{"formula": "Ru(EtCp)2 adsorbed on Ru(0001) precovered with 5.0 O per nm²", "case": "1.59 nm² cell", "xc": "RPBE//rev-vdW-DF2", "remark": "the same calculation in rev-vdW-DF2 missed its lab check on clean surfaces", "binding energy to the surface (negative if bound) [eV]": 0.76, "adsorption energy penalty vs. the clean surface (positive = weaker binding) [eV]": 0.19}
{"formula": "HBr adsorbed on hydroxylated wurtzite ZnO(0001), with 5.6 bridging OH per nm²", "case": "coverage 0.92 per nm², intact", "xc": "rev-vdW-DF2//r²SCAN+rVV10", "remark": "not checked against measurements; the slab has an unscreened polarization field; at best metastable, as a reacted form is lower in r2SCAN+rVV10; a bond of the surface opens", "ΔE_ads (negative means binding) [eV]": -0.13}
{"formula": "CF on an unpassivated Si(100) wafer surface, p(2×2) with buckled dimers", "case": "coverage 0.85 per nm², intact", "xc": "r²SCAN+rVV10", "remark": "this method missed its lab check; at best metastable, as a reacted form is lower in r2SCAN+rVV10", "ΔE_ads (negative means binding) [eV]": -3.58}
{"formula": "SbH₃-adsorbed α-cristobalite SiO₂ (101) surface, 4.9 single silanol groups/nm²", "case": "coverage 0.61 per nm², intact", "xc": "ωB97M-V//r²SCAN+rVV10", "remark": "the same calculation in r2SCAN+rVV10 missed its lab check", "ΔE_ads (negative means binding) [eV]": -0.29}
{"formula": "SiH₄ on β-Si₃N₄(0001) with 6.0 F and 6.0 NH per nm²", "case": "coverage 0.67 per nm², intact", "xc": "ωB97M-V//r²SCAN+rVV10", "remark": "not checked against measurements", "ΔE_ads (negative means binding) [eV]": -0.29}
{"formula": "HNMe2 adsorbed on Ge(100)-(2×1), with one H on each dimer atom", "case": "coverage 0.78 per nm², intact", "xc": "r²SCAN+rVV10", "remark": "not checked against measurements", "ΔE_ads (negative means binding) [eV]": -0.31}
{"formula": "N₂O on fluorinated rutile TiO₂(110) (5.2 terminal F and 5.2 bridging F per nm²)", "case": "coverage 0.87 per nm², intact", "xc": "HSE06-D3//r²SCAN+rVV10", "remark": "not checked against measurements; depends on the slab's thickness; the surface is metastable, as it has a lower form", "ΔE_ads (negative means binding) [eV]": -0.22}
{"formula": "NHMe2/Co(0001) (bare surface)", "case": "coverage 1.19 per nm², intact", "xc": "r²SCAN+rVV10", "remark": "this method missed its lab check", "ΔE_ads (negative means binding) [eV]": -1.24}